Computed values

We ran r2SCAN+U on Ba₄CoTaO₈ (space group No. 65) and found that its nearest neighbours (Co–O) is 1.93 Å, its nearest neighbours (Ta–O) is 1.98 Å and its nearest neighbours (Ba–O) is 2.68 Å.